DFT results

TiHf2C3 (001) (No. 71), 14.3 Å thick film
functional: PBE
remark: doubtful: it includes the strain energy of another functional's geometry
surface energy: 3.60 J/m2

IrRu (10-10) (No. 164), 7.0 Å thick film
functional: PBEsol
surface energy: 3.12 J/m2

Pb2TeS (11-20) (No. 166), 6.5 Å thick film
functional: LDA
remark: doubtful: it includes the strain energy of another functional's geometry
surface energy: 0.64 J/m2

Cd4As2S (P3m1), (11-20) surface, 8.9 Å film
functional: PBEsol
surface energy: 0.22 J/m2

RuMo (11-20) (No. 187), 5.5 Å thick film
functional: PBE
surface energy: 2.65 J/m2

Mo3W4 (101) (No. 139), 9.3 Å thick film
functional: MACE-MPA-0 (machine-learned potential)
surface energy: 3.72 J/m2

TiSiC2 (11-20) (No. 156), 4.8 Å thick film
functional: PBE
surface energy: 2.09 J/m2

C54 TiSi2 (100), 4.8 Å thick film
functional: PBEsol
surface energy: 2.21 J/m2